r2SCAN gives a neutral iridium-on-copper antisite in orthorhombic IrNiCu2Al4 (Cmm2) (pure-element reservoirs, 32-atom supercell) an E_f of -1.48 eV.